[HSE06 hybrid DFT] monoclinic HfO2, Hf-site Pd (Pd_Hf), minimum-energy configuration at every charge state (remark: the supercell may bias an open shell's anisotropy; not checked against measurements): defect level E(-1/-2) − E_v, hydrostatic strain with ΔV/V₀ = -1.5% = 2.496 eV, defect level E(-1/-2) − E_v, hydrostatic strain with ΔV/V₀ = +1.5% = 2.399 eV, ε(-1/-2) − E_VBM at -2% biaxial (001) strain = 2.849 eV, ε(-1/-2) − E_VBM at +2% biaxial (001) strain = 2.188 eV, Fermi level above E_V at which the stable charge state changes between -1 and -2, at -1% strain under uniaxial stress along [100] = 2.465 eV, Fermi level above E_V at which the stable charge state changes between -1 and -2, at +1% strain under uniaxial stress along [100] = 2.433 eV
[HSE06 hybrid DFT] 4H-SiC in P6_3mc, #186, Si-site Ag (Ag_Si), minimum-energy configuration at every charge state (remark: not checked against measurements): defect level E(+1/0) − E_v, hydrostatic strain with ΔV/V₀ = -1.5% = 0.399 eV, defect level E(+1/0) − E_v, hydrostatic strain with ΔV/V₀ = +1.5% = 0.372 eV, ε(+1/0) − E_VBM at -2% biaxial (001) strain = 0.406 eV, ε(+1/0) − E_VBM at +2% biaxial (001) strain = 0.225 eV, thermodynamic transition level (+1/0) relative to the valence band maximum, uniaxial stress along [100] giving -1% strain, energetically preferred orientation = 0.372 eV, thermodynamic transition level (+1/0) relative to the valence band maximum, uniaxial stress along [100] giving +1% strain, energetically preferred orientation = 0.373 eV
[HSE06 hybrid DFT] theta-Al2O3, vacancy–F complex (V_Al–F_O), minimum-energy configuration at every charge state (remark: the supercell may bias an open shell's anisotropy; not checked against measurements): defect level E(-1/-2) − E_v, hydrostatic strain with ΔV/V₀ = -1.5% = 1.828 eV, defect level E(-1/-2) − E_v, hydrostatic strain with ΔV/V₀ = +1.5% = 1.792 eV, ε(-1/-2) − E_VBM at -2% biaxial (001) strain = 1.700 eV, ε(-1/-2) − E_VBM at +2% biaxial (001) strain = 1.839 eV, Fermi level above E_V at which the stable charge state changes between -1 and -2, at -1% strain under uniaxial stress along [100] = 1.862 eV, Fermi level above E_V at which the stable charge state changes between -1 and -2, at +1% strain under uniaxial stress along [100] = 1.754 eV
[HSE06 hybrid DFT] Si, As–As complex (As_Si–As_Si), minimum-energy configuration at every charge state (remark: the pair may not be bound): defect level E(+1/0) − E_v, hydrostatic strain with ΔV/V₀ = -1.5% = 0.832 eV, defect level E(+1/0) − E_v, hydrostatic strain with ΔV/V₀ = +1.5% = 0.847 eV, thermodynamic transition level +1/0 above the valence band edge for -2% biaxial strain on (001), in the most stable defect orientation = 0.733 eV, thermodynamic transition level +1/0 above the valence band edge for +2% biaxial strain on (001), in the most stable defect orientation = 0.685 eV, thermodynamic transition level (+1/0) relative to the valence band maximum, uniaxial stress along [110] giving -1% strain, energetically preferred orientation = 0.763 eV, thermodynamic transition level (+1/0) relative to the valence band maximum, uniaxial stress along [110] giving +1% strain, energetically preferred orientation = 0.807 eV
[HSE06 hybrid DFT] fluorite CaF2, fluorine–calcium divacancy (V_F–V_Ca), minimum-energy configuration at every charge state (remark: the supercell may bias an open shell's anisotropy; not checked against measurements): defect level E(0/-1) − E_v, hydrostatic strain with ΔV/V₀ = -1.5% = 1.492 eV, defect level E(0/-1) − E_v, hydrostatic strain with ΔV/V₀ = +1.5% = 1.422 eV, thermodynamic transition level 0/-1 above the valence band edge for -2% biaxial strain on (001), in the most stable defect orientation = 1.526 eV, thermodynamic transition level 0/-1 above the valence band edge for +2% biaxial strain on (001), in the most stable defect orientation = 1.369 eV, thermodynamic transition level (0/-1) relative to the valence band maximum, uniaxial stress along [110] giving -1% strain, energetically preferred orientation = 1.468 eV, thermodynamic transition level (0/-1) relative to the valence band maximum, uniaxial stress along [110] giving +1% strain, energetically preferred orientation = 1.451 eV
[HSE06 hybrid DFT] zinc-blende SiGe in F-43m, Pd on Si's site, an ordered alloy, in its lowest form at each charge (remark: the same atoms are lower as another defect; the spin is unsure; not checked against measurements): defect level E(+1/0) − E_v, hydrostatic strain with ΔV/V₀ = -1.5% = 0.235 eV, defect level E(+1/0) − E_v, hydrostatic strain with ΔV/V₀ = +1.5% = 0.252 eV, thermodynamic transition level +1/0 above the valence band edge for +2% biaxial strain on (001), in the most stable defect orientation = 0.019 eV, thermodynamic transition level (+1/0) relative to the valence band maximum, uniaxial stress along [110] giving -1% strain, energetically preferred orientation = 0.121 eV, thermodynamic transition level (+1/0) relative to the valence band maximum, uniaxial stress along [110] giving +1% strain, energetically preferred orientation = 0.199 eV
[HSE06 hybrid DFT] hexagonal La2O3 in P-3m1, #164, vacancy–Ge complex (V_O–Ge_La), minimum-energy configuration at every charge state (remark: its two charges lie on unlike sites or axes; not checked against measurements): defect level E(+3/+1) − E_v, hydrostatic strain with ΔV/V₀ = -1.5% = 2.832 eV, defect level E(+3/+1) − E_v, hydrostatic strain with ΔV/V₀ = +1.5% = 2.859 eV, ε(+3/+1) − E_VBM at -2% biaxial (001) strain = 2.794 eV, ε(+3/+1) − E_VBM at +2% biaxial (001) strain = 2.778 eV, thermodynamic transition level (+3/+1) relative to the valence band maximum, uniaxial stress along [100] giving -1% strain, energetically preferred orientation = 2.826 eV, thermodynamic transition level (+3/+1) relative to the valence band maximum, uniaxial stress along [100] giving +1% strain, energetically preferred orientation = 2.863 eV
[HSE06 hybrid DFT] beta-Ga2O3, Mg–F complex (Mg_Ga–F_O), minimum-energy configuration at every charge state (remark: the supercell may bias an open shell's anisotropy; not checked against measurements): defect level E(+1/0) − E_v, hydrostatic strain with ΔV/V₀ = -1.5% = 0.475 eV, defect level E(+1/0) − E_v, hydrostatic strain with ΔV/V₀ = +1.5% = 0.518 eV, ε(+1/0) − E_VBM at -2% biaxial (001) strain = 0.475 eV, ε(+1/0) − E_VBM at +2% biaxial (001) strain = 0.417 eV, Fermi level above E_V at which the stable charge state changes between +1 and 0, at -1% strain under uniaxial stress along [100] = 0.501 eV, Fermi level above E_V at which the stable charge state changes between +1 and 0, at +1% strain under uniaxial stress along [100] = 0.489 eV
[HSE06 hybrid DFT] cubic Y2O3 in Ia-3, Cl on O's site, in its lowest form at each charge (remark: the supercell may bias an open shell's anisotropy; not checked against measurements): defect level E(+1/0) − E_v, hydrostatic strain with ΔV/V₀ = -1.5% = 4.937 eV, defect level E(+1/0) − E_v, hydrostatic strain with ΔV/V₀ = +1.5% = 4.875 eV, thermodynamic transition level +1/0 above the valence band edge for -2% biaxial strain on (001), in the most stable defect orientation = 4.919 eV, thermodynamic transition level +1/0 above the valence band edge for +2% biaxial strain on (001), in the most stable defect orientation = 4.807 eV, thermodynamic transition level (+1/0) relative to the valence band maximum, uniaxial stress along [110] giving -1% strain, energetically preferred orientation = 4.921 eV, thermodynamic transition level (+1/0) relative to the valence band maximum, uniaxial stress along [110] giving +1% strain, energetically preferred orientation = 4.887 eV
[HSE06 hybrid DFT] monoclinic InGaZnO4 in P2/m, #10, vacancy–Ga complex (V_In–Ga_Zn), ordered cation sublattice, most stable configuration taken separately for each charge state (remark: the supercell may bias an open shell's anisotropy; not checked against measurements): defect level E(-1/-2) − E_v, hydrostatic strain with ΔV/V₀ = -1.5% = 1.271 eV, defect level E(-1/-2) − E_v, hydrostatic strain with ΔV/V₀ = +1.5% = 1.304 eV, ε(-1/-2) − E_VBM at -2% biaxial (001) strain = 1.353 eV, ε(-1/-2) − E_VBM at +2% biaxial (001) strain = 1.216 eV, Fermi level above E_V at which the stable charge state changes between -1 and -2, at -1% strain under uniaxial stress along [100] = 1.303 eV, Fermi level above E_V at which the stable charge state changes between -1 and -2, at +1% strain under uniaxial stress along [100] = 1.270 eV
[HSE06 hybrid DFT] diamond-cubic Ge in Fd-3m, Y on Ge's site, in its lowest form at each charge: defect level E(+1/-1) − E_v, hydrostatic strain with ΔV/V₀ = -1.5% = 0.049 eV, defect level E(+1/-1) − E_v, hydrostatic strain with ΔV/V₀ = +1.5% = 0.069 eV, thermodynamic transition level (+1/-1) relative to the valence band maximum, uniaxial stress along [110] giving -1% strain, energetically preferred orientation = 0.008 eV, thermodynamic transition level (+1/-1) relative to the valence band maximum, uniaxial stress along [110] giving +1% strain, energetically preferred orientation = 0.035 eV
[HSE06 hybrid DFT] zinc-blende GaP in F-43m, vacancy of P next to interstitial H, in its lowest form at each charge (remark: not checked against measurements): defect level E(0/-1) − E_v, hydrostatic strain with ΔV/V₀ = -1.5% = 1.638 eV, defect level E(0/-1) − E_v, hydrostatic strain with ΔV/V₀ = +1.5% = 1.615 eV, thermodynamic transition level 0/-1 above the valence band edge for -2% biaxial strain on (001), in the most stable defect orientation = 1.660 eV, thermodynamic transition level 0/-1 above the valence band edge for +2% biaxial strain on (001), in the most stable defect orientation = 1.509 eV, thermodynamic transition level (0/-1) relative to the valence band maximum, uniaxial stress along [110] giving -1% strain, energetically preferred orientation = 1.544 eV, thermodynamic transition level (0/-1) relative to the valence band maximum, uniaxial stress along [110] giving +1% strain, energetically preferred orientation = 1.586 eV
[HSE06 hybrid DFT] AlAs, Al-on-As antisite (Al_As), minimum-energy configuration at every charge state (remark: not checked against measurements): defect level E(0/-1) − E_v, hydrostatic strain with ΔV/V₀ = -1.5% = 1.162 eV, defect level E(0/-1) − E_v, hydrostatic strain with ΔV/V₀ = +1.5% = 1.157 eV, thermodynamic transition level 0/-1 above the valence band edge for -2% biaxial strain on (001), in the most stable defect orientation = 1.153 eV, thermodynamic transition level 0/-1 above the valence band edge for +2% biaxial strain on (001), in the most stable defect orientation = 0.998 eV, thermodynamic transition level (0/-1) relative to the valence band maximum, uniaxial stress along [110] giving -1% strain, energetically preferred orientation = 1.060 eV, thermodynamic transition level (0/-1) relative to the valence band maximum, uniaxial stress along [110] giving +1% strain, energetically preferred orientation = 1.147 eV
[HSE06 hybrid DFT] wurtzite AlN in P63mc, Si on Al's site next to a vacancy of Al, in its lowest form at each charge (remark: not checked against measurements): defect level E(-1/-2) − E_v, hydrostatic strain with ΔV/V₀ = -1.5% = 2.484 eV, defect level E(-1/-2) − E_v, hydrostatic strain with ΔV/V₀ = +1.5% = 2.452 eV, ε(-1/-2) − E_VBM at -2% biaxial (001) strain = 2.777 eV, ε(-1/-2) − E_VBM at +2% biaxial (001) strain = 2.155 eV, thermodynamic transition level (-1/-2) relative to the valence band maximum, uniaxial stress along [100] giving -1% strain, energetically preferred orientation = 2.544 eV, thermodynamic transition level (-1/-2) relative to the valence band maximum, uniaxial stress along [100] giving +1% strain, energetically preferred orientation = 2.409 eV
[HSE06 hybrid DFT] MgO, Mg-site Ti (Ti_Mg), minimum-energy configuration at every charge state (remark: the supercell may bias an open shell's anisotropy; a doubtful electronic state; not checked against measurements): defect level E(+1/0) − E_v, hydrostatic strain with ΔV/V₀ = -1.5% = 4.974 eV, defect level E(+1/0) − E_v, hydrostatic strain with ΔV/V₀ = +1.5% = 4.922 eV, thermodynamic transition level +1/0 above the valence band edge for -2% biaxial strain on (001), in the most stable defect orientation = 4.933 eV, thermodynamic transition level +1/0 above the valence band edge for +2% biaxial strain on (001), in the most stable defect orientation = 4.907 eV, thermodynamic transition level (+1/0) relative to the valence band maximum, uniaxial stress along [110] giving -1% strain, energetically preferred orientation = 4.928 eV, thermodynamic transition level (+1/0) relative to the valence band maximum, uniaxial stress along [110] giving +1% strain, energetically preferred orientation = 4.901 eV
[HSE06 hybrid DFT] cubic diamond (C), substitutional Sc (Sc_C), minimum-energy configuration at every charge state: defect level E(0/-1) − E_v, hydrostatic strain with ΔV/V₀ = -1.5% = 2.085 eV, defect level E(0/-1) − E_v, hydrostatic strain with ΔV/V₀ = +1.5% = 2.014 eV, thermodynamic transition level 0/-1 above the valence band edge for -2% biaxial strain on (001), in the most stable defect orientation = 2.030 eV, thermodynamic transition level 0/-1 above the valence band edge for +2% biaxial strain on (001), in the most stable defect orientation = 1.802 eV, thermodynamic transition level (0/-1) relative to the valence band maximum, uniaxial stress along [110] giving -1% strain, energetically preferred orientation = 2.114 eV, thermodynamic transition level (0/-1) relative to the valence band maximum, uniaxial stress along [110] giving +1% strain, energetically preferred orientation = 2.101 eV
[HSE06 hybrid DFT] GaN, Ga-site Mg (Mg_Ga), minimum-energy configuration at every charge state (remark: unreliable, as a carrier is only weakly bound; not checked against measurements): defect level E(0/-1) − E_v, hydrostatic strain with ΔV/V₀ = -1.5% = 0.221 eV, defect level E(0/-1) − E_v, hydrostatic strain with ΔV/V₀ = +1.5% = 0.213 eV, ε(0/-1) − E_VBM at -2% biaxial (001) strain = 0.227 eV, ε(0/-1) − E_VBM at +2% biaxial (001) strain = 0.197 eV, thermodynamic transition level (0/-1) relative to the valence band maximum, uniaxial stress along [100] giving -1% strain, energetically preferred orientation = 0.219 eV, thermodynamic transition level (0/-1) relative to the valence band maximum, uniaxial stress along [100] giving +1% strain, energetically preferred orientation = 0.214 eV
[HSE06 hybrid DFT] beta-Si3N4 in P63/m, interstitial H, in its lowest form at each charge (remark: not checked against measurements): defect level E(+1/-1) − E_v, hydrostatic strain with ΔV/V₀ = -1.5% = 3.356 eV, defect level E(+1/-1) − E_v, hydrostatic strain with ΔV/V₀ = +1.5% = 3.304 eV, ε(+1/-1) − E_VBM at -2% biaxial (001) strain = 3.402 eV, ε(+1/-1) − E_VBM at +2% biaxial (001) strain = 3.245 eV, thermodynamic transition level (+1/-1) relative to the valence band maximum, uniaxial stress along [100] giving -1% strain, energetically preferred orientation = 3.325 eV, thermodynamic transition level (+1/-1) relative to the valence band maximum, uniaxial stress along [100] giving +1% strain, energetically preferred orientation = 3.289 eV
[HSE06 hybrid DFT] zincblende BAs, H–As complex (H_i–As_B), minimum-energy configuration at every charge state (remark: not checked against measurements): defect level E(+1/0) − E_v, hydrostatic strain with ΔV/V₀ = -1.5% = 1.548 eV, defect level E(+1/0) − E_v, hydrostatic strain with ΔV/V₀ = +1.5% = 1.563 eV, thermodynamic transition level +1/0 above the valence band edge for -2% biaxial strain on (001), in the most stable defect orientation = 1.402 eV, thermodynamic transition level +1/0 above the valence band edge for +2% biaxial strain on (001), in the most stable defect orientation = 1.350 eV, thermodynamic transition level (+1/0) relative to the valence band maximum, uniaxial stress along [110] giving -1% strain, energetically preferred orientation = 1.477 eV, thermodynamic transition level (+1/0) relative to the valence band maximum, uniaxial stress along [110] giving +1% strain, energetically preferred orientation = 1.507 eV
[HSE06 hybrid DFT] monoclinic ZrO2 in P21/c, F on O's site next to interstitial F, in its lowest form at each charge (remark: the supercell may bias an open shell's anisotropy; not checked against measurements): defect level E(+1/0) − E_v, hydrostatic strain with ΔV/V₀ = -1.5% = 0.663 eV, defect level E(+1/0) − E_v, hydrostatic strain with ΔV/V₀ = +1.5% = 0.782 eV, ε(+1/0) − E_VBM at -2% biaxial (001) strain = 0.787 eV, ε(+1/0) − E_VBM at +2% biaxial (001) strain = 0.676 eV, Fermi level above E_V at which the stable charge state changes between +1 and 0, at -1% strain under uniaxial stress along [100] = 0.698 eV, Fermi level above E_V at which the stable charge state changes between +1 and 0, at +1% strain under uniaxial stress along [100] = 0.735 eV
[HSE06 hybrid DFT] InP, O–O complex (O_P–O_P), minimum-energy configuration at every charge state: defect level E(+2/0) − E_v, hydrostatic strain with ΔV/V₀ = -1.5% = 0.612 eV, defect level E(+2/0) − E_v, hydrostatic strain with ΔV/V₀ = +1.5% = 0.713 eV, thermodynamic transition level +2/0 above the valence band edge for -2% biaxial strain on (001), in the most stable defect orientation = 0.520 eV, thermodynamic transition level +2/0 above the valence band edge for +2% biaxial strain on (001), in the most stable defect orientation = 0.602 eV, thermodynamic transition level (+2/0) relative to the valence band maximum, uniaxial stress along [110] giving -1% strain, energetically preferred orientation = 0.595 eV, thermodynamic transition level (+2/0) relative to the valence band maximum, uniaxial stress along [110] giving +1% strain, energetically preferred orientation = 0.646 eV
[HSE06 hybrid DFT] monoclinic HfZrO4 in Pc, #7, vacancy–F complex (V_O–F_O), ordered alloy, ground-state structure in each charge state (remark: the supercell may bias an open shell's anisotropy; its two charges lie on unlike sites or axes; not checked against measurements): defect level E(0/-3) − E_v, hydrostatic strain with ΔV/V₀ = -1.5% = 5.158 eV, defect level E(0/-3) − E_v, hydrostatic strain with ΔV/V₀ = +1.5% = 5.068 eV, ε(0/-3) − E_VBM at -2% biaxial (001) strain = 5.104 eV, ε(0/-3) − E_VBM at +2% biaxial (001) strain = 5.107 eV, Fermi level above E_V at which the stable charge state changes between 0 and -3, at -1% strain under uniaxial stress along [100] = 5.077 eV, Fermi level above E_V at which the stable charge state changes between 0 and -3, at +1% strain under uniaxial stress along [100] = 5.140 eV
[HSE06 hybrid DFT] Si2N2O in Cmc21, vacancy of N next to a vacancy of Si, in its lowest form at each charge (remark: the supercell may bias an open shell's anisotropy; not checked against measurements): defect level E(+1/0) − E_v, hydrostatic strain with ΔV/V₀ = -1.5% = 0.952 eV, defect level E(+1/0) − E_v, hydrostatic strain with ΔV/V₀ = +1.5% = 0.961 eV, ε(+1/0) − E_VBM at -2% biaxial (001) strain = 1.054 eV, ε(+1/0) − E_VBM at +2% biaxial (001) strain = 0.951 eV, Fermi level above E_V at which the stable charge state changes between +1 and 0, at -1% strain under uniaxial stress along [100] = 1.027 eV, Fermi level above E_V at which the stable charge state changes between +1 and 0, at +1% strain under uniaxial stress along [100] = 0.873 eV
[HSE06 hybrid DFT] cubic In2O3, vacancy–N complex (V_In–N_O), minimum-energy configuration at every charge state (remark: its two charges lie on unlike sites or axes; not checked against measurements): defect level E(+4/+2) − E_v, hydrostatic strain with ΔV/V₀ = -1.5% = 0.922 eV, defect level E(+4/+2) − E_v, hydrostatic strain with ΔV/V₀ = +1.5% = 1.061 eV, thermodynamic transition level +4/+2 above the valence band edge for -2% biaxial strain on (001), in the most stable defect orientation = 0.917 eV, thermodynamic transition level +4/+2 above the valence band edge for +2% biaxial strain on (001), in the most stable defect orientation = 1.085 eV, thermodynamic transition level (+4/+2) relative to the valence band maximum, uniaxial stress along [110] giving -1% strain, energetically preferred orientation = 0.989 eV, thermodynamic transition level (+4/+2) relative to the valence band maximum, uniaxial stress along [110] giving +1% strain, energetically preferred orientation = 1.024 eV